DFT results

rutile tin dioxide, Au_Sn defect, charge -1, spin 1, about D2h symmetry, nucleus: Sn with 6 O at 2.02 to 2.08 Å, 3.73 Å from the atom with the most spin, mean of 4 alike by DD-PBE0 on HSE06 geometries (remark: the ground state is unsure; the isotropic part lacks core polarization) → isotropic component of the tin-119 hyperfine tensor -47.0 MHz, ¹¹⁹Sn dipolar hyperfine coupling T (A∥ = a_iso + 2T) -3.33 MHz